a Si dangling bond (backed by two O and one Si) near the interface of SiO2 on Si(111), 1.4 Å into the amorphous SiO2 from interface 1, total charge 0, reaction: Si-H → bare Si + H in a nearby bond by DFT (r2SCAN) (remark: one path at one site in one model; the same calculation in HSE06 missed its lab check) -> forward barrier 3.33 eV